- monoclinic ordered MoS₁.₅Se₀.₅ (Cm, #8): HSE06@PBE theoretical Eg^dir 1.986 eV
- trigonal Al₃As₂Sb (P3m1, #156), (112̄0)-oriented surface, slab thickness = 6.2 Å: DFT-HSE06 theoretical Eg^dir 0.838 eV
- trigonal Ag₂BaS₂ (P3̄m1, #164): DFT-PBEsol theoretical Eg^dir 0.716 eV
- tetragonal tungsten(VI) oxide (P4/ncc, #130), (100)-oriented surface, slab thickness = 5.3 Å: DFT-PBE theoretical Eg^dir 2.553 eV [observed: bulk WO3 (P21/c): smallest direct gap 3.5 eV (direct optical gap, photoelectrochemical)]